Calculated properties

Hf$_{6}$N$_{5}$ (C2/m, no. 12) by GGA-PBEsol -> density 13.88 g/cm³, energy relative to the most stable decomposition products 4 meV atom⁻¹, density of states at the Fermi level 0.35 per eV per atom
ordered CdTe$_{0.8}$S$_{0.2}$ (R3m, no. 160) by r²SCAN -> magnetic moment per atom 0.00 μ_B/atom
SrScPt (P4/nmm, no. 129) by r²SCAN -> avg. imaginary dielectric constant from band-to-band transitions (800–2500 nm) 21.5, mean absorption cross section per unit volume of a small sphere in water at wavelengths from 700 to 1350 nm 6.4 μm² per μm³, mean absorption cross section per unit volume of a small sphere in water at wavelengths from 400 to 700 nm 29.5 μm² per μm³
KCuZrTe$_{3}$ (Cmcm, no. 63) by r²SCAN -> G 16 GPa, E 40 GPa
Hf$_{3}$NbC$_{4}$ (R-3m, no. 166) by time-dependent r²SCAN -> main EELS peak energy (TDDFT) 22.7 eV
Ta$_{3}$SnC (Cmcm, no. 63) by r²SCAN -> magnetic moment per atom 0.00 μ_B/atom
wurtzite gallium nitride by AMSET without the carriers' screening of phonons (r²SCAN's bands fitted to HSE06's, with spin-orbit coupling) -> Fröhlich scattering fraction for electrons in the impurity-free crystal at 600 K 94 %, AMSET n-type PF_best/PF_worst at 600 K and the optimal doping for the best axis 1.1, maximum n-type power factor along the best axis at 600 K (AMSET) 4.2 μW/(cm K²), electrical conductivity at an electron concentration of 10¹⁹ cm⁻³ and 600 K (AMSET) 143 S/cm, electron mobility at n = 10¹⁹ cm⁻³ and 600 K (AMSET) 89 cm²/Vs
AgZn$_{2}$AlS$_{4}$ (I-4, no. 82) by HSE -> computed direct band gap 2.96 eV
Dy$_{2}$Se$_{2}$S (Pnma, no. 62) by r²SCAN+rVV10 -> volume per atom 23.2 Å^3/atom
Aurivillius-phase SrBi2Ta2O9 (Cmc21) by HSE (remark: without LO-TO splitting) -> top zone-centre optical mode 930 cm-1
LiCaCrF$_{6}$ (P-31c, no. 163) by Boltzmann equation in the hybrid HSE06 -> relative coherence contribution to the lattice thermal conductivity at 300 K (BTE, HSE06) 15.39 %, mode-averaged relative phonon linewidth ⟨Γ/ω⟩ (HSE06 + BTE, 300 K) 4.90 %
Ti3Pt (Pm-3n), (211) surface by r²SCAN -> specific surface energy 2.18 J m⁻²
thorianite (thorium dioxide) by HSE -> static ε$_{r}$ 20.2; vs measured: static permittivity = 18.9 (298 K)
B1 scandium antimonide by the Boltzmann equation for a metal (on r²SCAN's electron-phonon coupling, with PBEsol's spin-orbit correction) -> electron λ$_{mfp}$ (300 K, r2SCAN, any SOC correction applied) 28.2 nm, phonon-limited electrical resistivity at 300 K (r2SCAN, including any spin-orbit correction) 17.90 uOhm cm, 300 K resistivity of 8-nm-wide square nanowires from r2SCAN, corrected for spin-orbit interaction where applicable 65.5 uOhm cm, Drude scattering time τ at 300 K 41.0 fs, maximum-to-minimum directional resistivity ratio from r2SCAN with any spin-orbit coupling correction 1.00, ρ$_{ph}$(300 K) along the best-conducting direction (r2SCAN, SOC-corrected where applicable) 17.90 uOhm cm
As$_{5}$Se$_{8}$ (F-43m, no. 216) by r²SCAN+rVV10, with independent particles -> extinction coefficient κ of the film at a wavelength of 193 nm 2.07, refractive index n of the film at 193 nm 0.91, thickness needed to block 193 nm light to OD 3 55 nm
ZrNbP (Pnma, no. 62) by r²SCAN -> hyperbolic bandwidth 0.00 eV, chroma √(a*² + b*²) 4, color coordinate L* 78.6, a* value -1, b* 4, lowest plasma energy ħω_p over all polarisations 3.00 eV